Simulation summary

nearest-neighbor Cl_S–Cl_S pair on opposite sides of a free-standing 2H-WS2 monolayer
functional: r2SCAN+rVV10 + spin-orbit coupling
remark: such values missed their lab check
acceptor level (0/-) above Ev: 1.68 eV
acceptor level (0/-) below Ec: 0.03 eV
Fermi-level position of the 0/-1 charge-state transition, with the vacuum level as zero: -4.04 eV